Simulation summary

Task: estimate the r2SCAN result for an O atom (bonded to 3 Ga; 3.51 Å from the defect) at interstitial H (charge -1; as a hydroxyl; nearest metals Zn at 2.4 Å, Zn at 2.5 Å, Zn at 2.6 Å, Ga at 2.6 Å and Zn at 3.0 Å) in amorphous In-Ga-Zn oxide (In:Ga:Zn = 1:3:6) (remark: such values missed their lab check; a learned potential made the glass; metals trap two of the electrons, and in HSE06 such forms are almost never as stable as charge +1; includes a lasting rearrangement of the glass).
Answer: NQCC C_Q for ¹⁷O 5.97 MHz and asymmetry parameter of the nuclear quadrupole interaction 0.38

Task: estimate the HSE06 on r2SCAN geometries result for an O atom (bonded to 3 Ga at 1.86 to 1.94 Å) (the higher in coupling of 2 such) in Ga2O3 with an amorphous structure (defect-free, quenched sample 4) (remark: such values missed their lab check; a learned potential made the glass).
Answer: NQCC C_Q for ¹⁷O 6.76 MHz

Task: estimate the LAK on r2SCAN geometries result for an O atom (bonded to 3 In and 2 Zn; 3.64 Å from the defect) at interstitial H (charge +1; as a hydroxyl; nearest metals Zn at 2.4 Å, Zn at 2.5 Å, Ga at 2.6 Å, In at 2.8 Å and Zn at 2.8 Å) in amorphous InGaZnO4 generated with a cooling rate of 270 K/ps (remark: such values missed their lab check; a learned potential made the glass; includes a lasting rearrangement of the glass).
Answer: NQCC C_Q for ¹⁷O 1.56 MHz

Q: What does r2SCAN give for an O atom (bonded to 1 In, 1 Ga and 2 Zn at 1.93 to 2.19 Å) in amorphous oxide with a metal composition of In:Ga:Zn = 1:1:2 (defect-free, quenched sample 3) (remark: such values missed their lab check; a learned potential made the glass)?
A: The NQCC C_Q for ¹⁷O is 2.45 MHz and the asymmetry parameter of the nuclear quadrupole interaction is 0.50.

Q: What does r2SCAN give for an O atom (bonded to 1 Ga and 2 Zn; 3.23 Å from the defect) at an O vacancy holding one H (charge -1; as H on metal; the missing O was bonded to 1 In and 3 Zn; nearest metals Zn at 1.6 Å, Zn at 1.8 Å, In at 2.0 Å, Zn at 2.1 Å and Zn at 3.5 Å) in amorphous In-Ga-Zn oxide (In:Ga:Zn = 1:1:4) (remark: such values missed their lab check; a learned potential made the glass; it may ionize in a larger cell; metals trap two of the electrons, and in HSE06 such forms are almost never as stable as charge +1)?
A: The NQCC C_Q for ¹⁷O is 5.12 MHz and the asymmetry parameter of the nuclear quadrupole interaction is 0.35.

Task: estimate the r2SCAN with semicore states result for an O atom (bonded to 4 In at 2.19 to 2.25 Å) in amorphous In-Ga-Zn oxide (In:Ga:Zn = 10:1:1) (defect-free, quenched sample 4) (remark: such values missed their lab check; a learned potential made the glass).
Answer: NQCC C_Q for ¹⁷O -1.91 MHz

Q: What does r2SCAN give for an O atom (bonded to 3 In and 1 Zn at 2.07 to 2.20 Å) in amorphous oxide with a metal composition of In:Ga:Zn = 2:1:2 (defect-free, quenched sample 3) (remark: such values missed their lab check; a learned potential made the glass)?
A: The NQCC C_Q for ¹⁷O is -2.14 MHz and the asymmetry parameter of the nuclear quadrupole interaction is 0.62.

Task: estimate the LAK on r2SCAN geometries result for an O atom (of a hydroxyl; neighbours Zn at 1.97 Å (which has 4 O), In at 2.11 Å (6 O); H at 0.984 Å; 0.98 Å from the defect) at interstitial H (charge +1; as a hydroxyl; nearest metals Zn at 2.5 Å, In at 2.7 Å, Zn at 2.8 Å, Ga at 3.0 Å and Zn at 3.0 Å) in amorphous oxide with a metal composition of In:Ga:Zn = 1:3:2 (remark: such values missed their lab check; a learned potential made the glass).
Answer: NQCC C_Q for ¹⁷O -6.14 MHz and asymmetry parameter of the nuclear quadrupole interaction 0.70

Task: estimate the LAK on r2SCAN geometries result for an O atom (bonded to 2 Ga and 1 Zn at 1.82 to 2.00 Å) in amorphous oxide with a metal composition of In:Ga:Zn = 1:2:1 (defect-free, quenched sample 2) (remark: such values missed their lab check; a learned potential made the glass).
Answer: NQCC C_Q for ¹⁷O -3.89 MHz

Q: What does HSE06 on r2SCAN geometries give for an O atom (bonded to 2 Ga and 1 Zn; to 3 Ga without the defect; 2.50 Å from the defect) at an O vacancy (charge +2; the missing O was bonded to 1 Ga and 2 Zn; nearest metals Zn at 2.1 Å, Ga at 2.5 Å, Zn at 2.5 Å, Ga at 2.6 Å and Ga at 3.7 Å) in amorphous Ga-Zn-O with Ga:Zn = 1:2 (remark: such values missed their lab check; a learned potential made the glass)?
A: The NQCC C_Q for ¹⁷O is 4.34 MHz.

Q: What does r2SCAN give for an O atom (bonded to 3 In and 1 Ga; 2.24 Å from the defect) at interstitial H (charge +1; as a hydroxyl; nearest metals Ga at 2.4 Å, Zn at 2.6 Å, In at 2.7 Å, Ga at 2.8 Å and In at 2.9 Å) in amorphous oxide with a metal composition of In:Ga:Zn = 2:2:1 (remark: such values missed their lab check; a learned potential made the glass)?
A: The NQCC C_Q for ¹⁷O is -2.86 MHz and the asymmetry parameter of the nuclear quadrupole interaction is 0.70.

Q: What does r2SCAN give for an O atom (bonded to 3 In and 1 Ga; 3.89 Å from the defect) at interstitial H (charge +1; as a hydroxyl; nearest metals In at 2.6 Å, Ga at 2.6 Å, In at 2.6 Å, Ga at 2.6 Å and In at 2.9 Å) in amorphous oxide with a metal composition of In:Ga:Zn = 2:1:1 (remark: such values missed their lab check; a learned potential made the glass; includes a lasting rearrangement of the glass; the sign means little, as η is near 1)?
A: The NQCC C_Q for ¹⁷O is -1.28 MHz and the asymmetry parameter of the nuclear quadrupole interaction is 0.98.

Q: What does r2SCAN give for an O atom (bonded to 4 In; 3.81 Å from the defect) at interstitial H (charge +1; as a hydroxyl; nearest metals In at 2.6 Å, Zn at 2.6 Å, In at 2.7 Å, In at 2.9 Å and In at 3.0 Å) in amorphous In-Zn oxide (In:Zn = 1:1) (remark: such values missed their lab check; a learned potential made the glass; includes a lasting rearrangement of the glass)?
A: The NQCC C_Q for ¹⁷O is 2.49 MHz and the asymmetry parameter of the nuclear quadrupole interaction is 0.83.

Q: What does r2SCAN with semicore states give for an O atom (bonded to 2 In and 1 Ga at 1.85 to 2.17 Å) in amorphous oxide with a metal composition of In:Ga:Zn = 3:1:2 (defect-free, quenched sample 4) (remark: such values missed their lab check; a learned potential made the glass)?
A: The NQCC C_Q for ¹⁷O is 4.40 MHz.

Task: estimate the r2SCAN result for an O atom (bonded to 1 In and 3 Zn; 3.96 Å from the defect) at an O vacancy holding one H (charge +1; as H on metal; the missing O was bonded to 4 Zn; nearest metals Zn at 1.8 Å, Zn at 1.8 Å, Zn at 2.4 Å, Zn at 2.9 Å and Zn at 3.1 Å) in amorphous In-Zn oxide (In:Zn = 1:5) (remark: such values missed their lab check; a learned potential made the glass).
Answer: NQCC C_Q for ¹⁷O 2.88 MHz and asymmetry parameter of the nuclear quadrupole interaction 0.64

Q: What does r2SCAN give for an O atom (bonded to 1 In and 3 Zn; 3.19 Å from the defect) at an O vacancy holding one H (charge +1; as H on metal; the missing O was bonded to 2 In and 2 Zn; nearest metals Zn at 1.9 Å, In at 2.1 Å, In at 2.3 Å, Zn at 2.9 Å and Zn at 3.5 Å) in amorphous In-Zn-O with In:Zn = 1:2 (remark: such values missed their lab check; a learned potential made the glass)?
A: The NQCC C_Q for ¹⁷O is 2.08 MHz and the asymmetry parameter of the nuclear quadrupole interaction is 0.36.

Task: estimate the LAK on r2SCAN geometries result for an O atom (bonded to 3 Ga at 1.84 to 1.95 Å) in amorphous oxide with a metal composition of In:Ga:Zn = 1:4:1 (defect-free, quenched sample 2) (remark: such values missed their lab check; a learned potential made the glass).
Answer: NQCC C_Q for ¹⁷O 5.61 MHz

Q: What does HSE06 on r2SCAN geometries give for an O atom (bonded to 1 In, 1 Ga and 2 Zn; 3.08 Å from the defect) at interstitial H (charge -1; as a hydroxyl; nearest metals Ga at 2.4 Å, Zn at 2.6 Å, Zn at 2.8 Å, In at 2.9 Å and Ga at 3.0 Å) in amorphous oxide with a metal composition of In:Ga:Zn = 4:2:3 (remark: such values missed their lab check; a learned potential made the glass; metals trap two of the electrons, and in HSE06 such forms are almost never as stable as charge +1; the sign means little, as η is near 1)?
A: The NQCC C_Q for ¹⁷O is -2.16 MHz.

Task: estimate the r2SCAN result for an O atom (neighbours Ga at 1.85 Å (which has 4 O), Zn at 2.03 Å (4 O), In at 2.13 Å (5 O); 3.26 Å from the defect) at an O vacancy (charge +2; the missing O was bonded to 3 In; nearest metals In at 2.3 Å, In at 2.5 Å, In at 3.0 Å, In at 3.2 Å and In at 3.3 Å) in amorphous In-Ga-Zn oxide (In:Ga:Zn = 5:1:6) (remark: such values missed their lab check; a learned potential made the glass; includes a lasting rearrangement of the glass).
Answer: NQCC C_Q for ¹⁷O 5.40 MHz and asymmetry parameter of the nuclear quadrupole interaction 0.19

Task: estimate the HSE06 on r2SCAN geometries result for an O atom (bonded to 1 Ga and 3 Zn; 3.14 Å from the defect) at interstitial H (charge -1; as H on metal; nearest metals Zn at 1.6 Å, Zn at 1.7 Å, Zn at 2.2 Å, Zn at 2.8 Å and Zn at 3.2 Å) in amorphous Ga-Zn-O with Ga:Zn = 1:5 (remark: such values missed their lab check; a learned potential made the glass; usually not the lowest form at this charge; includes a lasting rearrangement of the glass).
Answer: NQCC C_Q for ¹⁷O 2.98 MHz

Q: What does r2SCAN with semicore states give for an O atom (bonded to 3 In and 1 Zn at 2.15 to 2.17 Å) in amorphous In-Zn-O with In:Zn = 1:3 (defect-free, quenched sample 4) (remark: such values missed their lab check; a learned potential made the glass)?
A: The NQCC C_Q for ¹⁷O is 1.78 MHz.

Task: estimate the r2SCAN result for an O atom (of a hydroxyl; neighbours In at 2.06 Å (which has 5 O), In at 2.12 Å (6 O); H at 0.974 Å; 0.97 Å from the defect) at interstitial H (charge -1; as a hydroxyl; nearest metals Zn at 2.2 Å, In at 2.4 Å, In at 2.6 Å, Ga at 2.7 Å and Zn at 3.2 Å) in amorphous oxide with a metal composition of In:Ga:Zn = 4:1:1 (remark: such values missed their lab check; a learned potential made the glass; the structure isn't a minimum in HSE06; metals trap two of the electrons, and in HSE06 such forms are almost never as stable as charge +1; includes a lasting rearrangement of the glass).
Answer: NQCC C_Q for ¹⁷O 6.75 MHz and asymmetry parameter of the nuclear quadrupole interaction 0.68

Q: What does r2SCAN with semicore states give for an O atom (bonded to 3 In and 1 Ga at 1.88 to 2.56 Å) in amorphous In-Ga oxide (In:Ga = 1:1) (defect-free, quenched sample 1) (remark: such values missed their lab check; a learned potential made the glass)?
A: The NQCC C_Q for ¹⁷O is 3.99 MHz.

Task: estimate the LAK on r2SCAN geometries result for an O atom (bonded to 2 Ga and 2 Zn; to 2 Ga and 1 Zn without the defect; 2.49 Å from the defect) at an O vacancy (charge 0; the missing O was bonded to 2 Ga and 2 Zn; nearest metals Ga at 1.4 Å, Ga at 1.6 Å, Zn at 2.1 Å, Zn at 2.6 Å and Ga at 3.4 Å) in amorphous Ga-Zn oxide (Ga:Zn = 2:1) (remark: such values missed their lab check; a learned potential made the glass; the sign means little, as η is near 1).
Answer: NQCC C_Q for ¹⁷O 3.89 MHz